First-principles data

## AlGaSb2 (space group P-4m2, No. 115), Zn atom occupying an Al lattice site, atomically ordered alloy
HSE06 results
nearest-neighbor Zn-Sb distance (charge state -1): 2.62 Å
displacement of Zn from the lattice site in charge state -1: 0.01 Å